Formula & Space group & Functional & Remark & Result \\
\hline
ordered GeTe$_{0.25}$Se$_{0.75}$ & Pmn2$_{1}$, No. 31 & HSE06 + SOC & - & undoped carriers of each sign (600 K) 2.5e+16 per cm³; undoped carriers of each sign (900 K) 7.8e+17 per cm³ \\
GaGeTe & R-3m, No. 166 & r2SCAN + SOC & The undoped crystal's own electrons and holes change the coefficient by 10 μV/K or more up to 10¹⁸ per cm³ at 600 K and up to 10¹⁹ at 900 K, and the second set's often at heavier doping and lower temperature too. Those values, of which some even have their sign reversed, hang on the gap, and on giving electrons and holes the same relaxation time. r2SCAN usually makes a gap too narrow. HSE06 gives these bands a gap of 0.80 eV & undoped carriers of each sign (300 K) 6.3e+14 per cm³; undoped carriers of each sign (600 K) 2.4e+17 per cm³; undoped carriers of each sign (900 K) 2.3e+18 per cm³ \\
Sr$_{2}$ZnP$_{2}$ & Cmc2$_{1}$, No. 36 & HSE06 + SOC & - & undoped carriers of each sign (900 K) 4.1e+15 per cm³ \\
SrAg$_{2}$GeS$_{4}$ & I222, No. 23 & HSE06 + SOC & - & undoped carriers of each sign (900 K) 3.5e+15 per cm³ \\
MgCu4Sn & F-43m & r2SCAN + SOC & The undoped crystal's own electrons and holes change the coefficient by 10 μV/K or more up to 10²¹ per cm³ at 300 K, up to 10²¹ at 600 K and up to 10²¹ at 900 K, and the second set's often at heavier doping and lower temperature too. Those values hang on the overlap, and on giving electrons and holes the same relaxation time. r2SCAN can close a real gap. HSE06 gives these bands no gap & undoped carriers of each sign (300 K) 1.6e+21 per cm³; undoped carriers of each sign (600 K) 1.6e+21 per cm³; undoped carriers of each sign (900 K) 1.7e+21 per cm³ \\
filled skutterudite ThRu$_{4}$P$_{12}$ & - & HSE06 + SOC & - & undoped carriers of each sign (300 K) 2e+16 per cm³; undoped carriers of each sign (600 K) 2.2e+18 per cm³; undoped carriers of each sign (900 K) 1.2e+19 per cm³ \\
Cs2SiAs2 & Ibam & HSE06 + SOC & - & undoped carriers of each sign (900 K) 3.2e+15 per cm³ \\
BaAg$_{2}$SnSeS$_{3}$ & P1, No. 1 & r2SCAN + SOC & The undoped crystal's own electrons and holes change the coefficient by 10 μV/K or more up to 10¹⁸ per cm³ at 900 K, and the second set's often at heavier doping and lower temperature too. Those values hang on the gap, and on giving electrons and holes the same relaxation time. r2SCAN usually makes a gap too narrow. HSE06 gives these bands a gap of 1.21 eV & undoped carriers of each sign (600 K) 2.6e+16 per cm³; undoped carriers of each sign (900 K) 4.7e+17 per cm³ \\
Ti2Sn & P63/mmc & HSE06 + SOC & - & undoped carriers of each sign (300 K) 9.7e+19 per cm³; undoped carriers of each sign (600 K) 3e+20 per cm³; undoped carriers of each sign (900 K) 6.2e+20 per cm³ \\
AgCoS$_{2}$ & R-3m, No. 166 & r2SCAN + SOC & The undoped crystal's own electrons and holes change the coefficient by 10 μV/K or more up to 10¹⁹ per cm³ at 600 K and up to 10²⁰ at 900 K, and the second set's often at heavier doping and lower temperature too. Those values, of which some even have their sign reversed, hang on the gap, and on giving electrons and holes the same relaxation time. r2SCAN usually makes a gap too narrow. HSE06 gives these bands a gap of 1.23 eV & undoped carriers of each sign (300 K) 8.9e+14 per cm³; undoped carriers of each sign (600 K) 7.8e+17 per cm³; undoped carriers of each sign (900 K) 1e+19 per cm³ \\
LaAg$_{2}$BiO$_{2}$Se$_{2}$ & P4mm, No. 99 & r2SCAN + SOC & The undoped crystal's own electrons and holes change the coefficient by 10 μV/K or more up to 10¹⁸ per cm³ at 600 K and up to 10²⁰ at 900 K, and the second set's often at heavier doping and lower temperature too. Those values, of which some even have their sign reversed, hang on the gap, and on giving electrons and holes the same relaxation time. r2SCAN usually makes a gap too narrow. HSE06 gives these bands a gap of 0.92 eV & undoped carriers of each sign (300 K) 4.9e+14 per cm³; undoped carriers of each sign (600 K) 3.4e+17 per cm³; undoped carriers of each sign (900 K) 3.9e+18 per cm³ \\
BaMgAs$_{2}$ & Fmm2, No. 42 & HSE06 + SOC & - & undoped carriers of each sign (300 K) 5.8e+17 per cm³; undoped carriers of each sign (600 K) 5.3e+18 per cm³; undoped carriers of each sign (900 K) 1.9e+19 per cm³ \\
Cs2Pt3Se4 & Fmmm & r2SCAN + SOC & - & undoped carriers of each sign (900 K) 4.6e+16 per cm³ \\
B2 HfRu & Pm-3m & r2SCAN + SOC & The undoped crystal's own electrons and holes change the coefficient by 10 μV/K or more up to 10²¹ per cm³ at 300 K, up to 10²¹ at 600 K and up to 10²¹ at 900 K, and the second set's often at heavier doping and lower temperature too. Those values hang on the overlap, and on giving electrons and holes the same relaxation time & undoped carriers of each sign (300 K) 2e+21 per cm³; undoped carriers of each sign (600 K) 2e+21 per cm³; undoped carriers of each sign (900 K) 2.1e+21 per cm³ \\
OsGe$_{2}$ & C2/m, No. 12 & r2SCAN + SOC & The undoped crystal's own electrons and holes change the coefficient by 10 μV/K or more up to 10²⁰ per cm³ at 300 K, up to 10²⁰ at 600 K and up to 10²¹ at 900 K, and the second set's often at heavier doping and lower temperature too. Those values hang on the overlap, and on giving electrons and holes the same relaxation time. HSE06 gives these bands a gap of 0.22 eV & undoped carriers of each sign (300 K) 8.4e+19 per cm³; undoped carriers of each sign (600 K) 1.7e+20 per cm³; undoped carriers of each sign (900 K) 2.9e+20 per cm³ \\
CrW$_{3}$O$_{12}$ & P1, No. 1 & r2SCAN + SOC & - & undoped carriers of each sign (900 K) 7.7e+15 per cm³ \\
SnNb$_{3}$S$_{6}$ & P6$_{3}$/mcm, No. 193 & HSE06 + SOC & - & undoped carriers of each sign (300 K) 3e+21 per cm³; undoped carriers of each sign (600 K) 3e+21 per cm³; undoped carriers of each sign (900 K) 3e+21 per cm³ \\
VFe$_{4}$AlSi$_{2}$ & R-3m, No. 166 & r2SCAN + SOC & The undoped crystal's own electrons and holes change the coefficient by 10 μV/K or more up to 10¹⁸ per cm³ at 600 K and up to 10¹⁹ at 900 K, and the second set's often at heavier doping and lower temperature too. Those values hang on the gap, and on giving electrons and holes the same relaxation time & undoped carriers of each sign (600 K) 9.9e+17 per cm³; undoped carriers of each sign (900 K) 1.9e+19 per cm³ \\
Al2SbAs & I-42d & HSE06 + SOC & - & undoped carriers of each sign (900 K) 2e+15 per cm³ \\
DyCuPb & P6$_{3}$mc, No. 186 & r2SCAN + SOC & The undoped crystal's own electrons and holes change the coefficient by 10 μV/K or more up to 10²⁰ per cm³ at 300 K, up to 10²⁰ at 600 K and up to 10²¹ at 900 K, and the second set's often at heavier doping and lower temperature too. Those values, of which some even have their sign reversed, hang on the overlap, and on giving electrons and holes the same relaxation time. r2SCAN can close a real gap. In the DFT code and without spin-orbit coupling, HSE06 gives these bands no gap & undoped carriers of each sign (300 K) 4.1e+20 per cm³; undoped carriers of each sign (600 K) 4.3e+20 per cm³; undoped carriers of each sign (900 K) 4.9e+20 per cm³ \\
SrSnSe$_{2}$ & Cm, No. 8 & r2SCAN + SOC & The undoped crystal's own electrons and holes change the coefficient by 10 μV/K or more up to 10¹⁸ per cm³ at 600 K and up to 10¹⁹ at 900 K, and the second set's often at heavier doping and lower temperature too. Those values hang on the gap, and on giving electrons and holes the same relaxation time. r2SCAN usually makes a gap too narrow. HSE06 gives these bands a gap of 0.62 eV & undoped carriers of each sign (300 K) 2.8e+14 per cm³; undoped carriers of each sign (600 K) 1.1e+17 per cm³; undoped carriers of each sign (900 K) 1.1e+18 per cm³ \\
CaBiO3 & R3 & HSE06 + SOC & - & undoped carriers of each sign (900 K) 1.2e+16 per cm³ \\
LiBeP & P4/nmm, No. 129 & HSE06 + SOC & - & undoped carriers of each sign (900 K) 1.2e+15 per cm³ \\
SrPdSi & P2$_{1}$3, No. 198 & HSE06 + SOC & - & undoped carriers of each sign (300 K) 1.2e+21 per cm³; undoped carriers of each sign (600 K) 1.2e+21 per cm³; undoped carriers of each sign (900 K) 1.2e+21 per cm³ \\
stannite Cu2HgSiTe4 & I-42m & r2SCAN + SOC & The undoped crystal's own electrons and holes change the coefficient by 10 μV/K or more up to 10¹⁸ per cm³ at 300 K, up to 10¹⁹ at 600 K and up to 10²⁰ at 900 K, and the second set's often at heavier doping and lower temperature too. Those values, of which some even have their sign reversed, hang on the gap, and on giving electrons and holes the same relaxation time. r2SCAN usually makes a gap too narrow. HSE06 gives these bands a gap of 0.65 eV & undoped carriers of each sign (300 K) 3.1e+17 per cm³; undoped carriers of each sign (600 K) 4.2e+18 per cm³; undoped carriers of each sign (900 K) 1.4e+19 per cm³ \\
YNbPd$_{2}$Sn$_{2}$ & Pmn2$_{1}$, No. 31 & HSE06 + SOC & - & undoped carriers of each sign (300 K) 6.7e+14 per cm³; undoped carriers of each sign (600 K) 5.3e+17 per cm³; undoped carriers of each sign (900 K) 7.1e+18 per cm³ \\
SrBiO$_{3}$ & C2/c, No. 15 & r2SCAN + SOC & The undoped crystal's own electrons and holes change the coefficient by 10 μV/K or more up to 10¹⁸ per cm³ at 600 K and up to 10¹⁹ at 900 K, and the second set's often at heavier doping and lower temperature too. Those values, of which some even have their sign reversed, hang on the gap, and on giving electrons and holes the same relaxation time. r2SCAN usually makes a gap too narrow. HSE06 gives these bands a gap of 1.29 eV & undoped carriers of each sign (600 K) 4.7e+16 per cm³; undoped carriers of each sign (900 K) 1.3e+18 per cm³ \\
BiInSeS$_{2}$ & P2$_{1}$/m, No. 11 & HSE06 + SOC & - & undoped carriers of each sign (900 K) 5e+16 per cm³ \\
AgIrS2 & P21/m & HSE06 + SOC & - & undoped carriers of each sign (900 K) 3.4e+15 per cm³ \\
Y$_{5}$ScN$_{6}$ & C2/m, No. 12 & HSE06 + SOC & - & undoped carriers of each sign (600 K) 2.2e+15 per cm³; undoped carriers of each sign (900 K) 1.3e+17 per cm³ \\